compound	space group	system	theory	calculated minimum vertical band gap [eV]
Be4O3S	No. 38	under biaxial strain of -1% in the (001) plane	HISS	4.861